Simulation summary

| compound | space group | case | functional | remark | result |
|---|---|---|---|---|---|
| diamond (carbon) | - | Nb_C, charge +1, atom: C with 4 C at 1.51 to 1.59 Å and 1 Nb at 2.20 Å, 2.2 Å from the defect | HSE06 ΔSCF on r2SCAN geometries | such values missed their lab check | C 1s core-level binding energy shift from the defect-free crystal 1.54 eV |
| hydroxylated monoclinic HfO₂ (1̄11) facet with 2.3 terminal OH and 2.3 μ-OH groups per nm² | - | Hf atom (in C7H12HfNO; bonded to O, N and 5 C, and to 2 O of the surface) of the adsorbed product of the step O-Hf(C5H5)(NMe2)2* + H2O → O-Hf(C5H5)(NMe2)(OH)* + HNMe2 (earlier: HfCp(NMe2)3 binds at O-H and loses NMe2 as HNMe2), adsorption density 0.76 nm⁻² | r2SCAN ΔSCF on r2SCAN+rVV10 geometries | its lab check passed, but had no case like this; its calibration, in a metal, may not carry over; the product may have lower forms; less sure for a transition metal in a compound | binding energy Eb of the hafnium 4f7/2 level with respect to the vacuum level of the surface without adsorbates (calibrated to one measured line) 21.22 eV |
| diamond cubic silicon | - | Pt_Si–Hᵢ, charge -1, C1 but nearly Cs symmetry, local vibrational mode: the highest of 3, mainly a stretch of Pt-H | r2SCAN | the ground state's spin is unsure | H→D isotope shift of the defect's harmonic vibrational frequency -585.2 cm⁻¹; harmonic isotopic frequency ratio ω_H/ωD (D substituted for the H atom of the defect) 1.411 |
| amorphous Si₃N₄ with 4.3×10¹⁴ cm⁻² NH₂ and 4.3×10¹⁴ cm⁻² NH | - | reaction N-H* + Hf(OiPr)4 → N-Hf(OiPr)3* + iPrOH (Hf(OiPr)4 = tetraisopropoxohafnium), in-plane cell area 2.33 nm² | optB88-vdW//r2SCAN+rVV10 | not checked against measurements; its edge-sharing tetrahedra may be unusually reactive; one patch of a glass that a learned potential made; the slab has a lower form | reaction energy to the adsorbed products, relative to the separated reactants -1.36 eV; E(separated products) − E(separated reactants) -0.68 eV; reaction energy for desorption of the gaseous product 0.68 eV |
| CuAu-ordered Ga₀.₅Al₀.₅As | - | Li_Ga, alloy with ordered site occupancies | r2SCAN | - | Bader charge of the Li atom in charge state -1 0.85 e; Bader charge of the Li atom in charge state -2 0.85 e |
| WN | Pm-3m | H migration by the interstitial mechanism, no tunneling | r2SCAN+rVV10 + harmonic transition-state theory on rescaled r2SCAN geometries and vibrations | not checked against measurements | log10 diffusivity (m²/s, T = 100 °C) -30.0; log10 diffusivity (m²/s, T = 400 °C) -19.0; log10 diffusivity (m²/s, T = 800 °C) -13.9; diffusion Ea (local Arrhenius slope, 400 °C) 1.83 eV; base-10 logarithm of the Arrhenius prefactor for diffusion in m²/s at 400 °C -5.3 |
| amorphous SiO2 with 4.1 OH per nm² | - | reaction O-H* + O-SiCl3* → (O)2SiCl2* + HCl (later ligand exchange; following O-H* + SiCl4 → O-SiCl3* + HCl; the grafted Si is bonded to one O of the surface), 1.45 nm² cell | ωB97M-V//r2SCAN+rVV10 with a CCSD(T) cluster correction | r2SCAN+rVV10 missed its lab check on barriers; one patch of a glass that a learned potential made | energy barrier 1.32 eV; reverse barrier from the adsorbed products 1.27 eV |
| SiH3 adsorbed on bare RuAl(110) | - | coverage 1.00 per nm², intact | vdW-DF2 | partly dissociated, with a bond stretched by over 18%; at best metastable, as a reacted form is lower in r2SCAN+rVV10 | shortest Si(adsorbate)-Ru(surface) bond length 2.55 angstrom |
| a-InGaO (In:Ga = 2:1) | - | O atom (neighbours Ga at 2.00 Å (which has 5 O), In at 2.09 Å (5 O), In at 2.16 Å (6 O), In at 2.44 Å (7 O)), pristine structure from quench run 2 | HSE06 ΔSCF on r2SCAN geometries | not checked against measurements; a learned potential made the glass | O 1s XPS binding energy shift vs. the mean over O atoms in the defect-free film -0.49 eV |
| amorphous Y2Si2O7 | - | reaction Si-O + H2O → Si-OH + H-O of one molecule with one Si-O bond, at one 1.66 Å bond picked as typical, with the attacked Si bonded to 4 O, and the leaving O to 1 Si and 2 Y at angles of 99° and 126° to the bond | r2SCAN+rVV10 | not checked against measurements; a learned potential made the glass; other bonds change too; the search is unsure in glasses with a metal | ΔE(free molecule + empty glass → pre-reaction complex) 0.52 eV |
| hydrolytic cleavage of the Si–H bond in Si(SiH₃)(OH)₂-H (a cluster representing silicon) in liquid water | - | microsolvated by 3 additional waters, in pure water, associative channel | DLPNO-CCSD(T)/CBS//B3LYP-D4 plus ωB97M-V/SMD solvation | this method missed its lab check; in ωB97M-V/SMD it lies below a neighboring minimum, so is no barrier from that side | relative Gibbs free energy of TS1 (Si-O bond forming and 2 H transfers, 25 °C, separated reactants set to zero) 100.4 kJ mol⁻¹ |
| hydroxylated h-La₂O₃(0001) with 10.0 OH nm⁻² | - | C atom (in C6H18HfN3; bonded to 3 H and N; one of 6 alike) of the adsorbed product of the step O-H* + Hf(NMe2)4 → O-Hf(NMe2)3* + HNMe2, adsorption density 0.83 nm⁻² | HSE06 ΔSCF on r2SCAN+rVV10 geometries | not checked against measurements; one of several forms of this termination; the surface is metastable, as it has a lower form; the product may have lower forms; a little less sure, as it converged slowly | C 1s binding energy shift relative to C bonded to 3 H and one N in gas-phase TDMAH -2.06 eV |